DFT results

Task: estimate the r²SCAN result for monoclinic Pb$_2$Te$_5$ in C2/m, monoclinic.
Answer: formation energy -0.17 eV per atom

Task: estimate the BLYP result for trigonal Rb$_2$PdF$_6$ in P-3m1, trigonal.
Answer: formation energy -2.20 eV per atom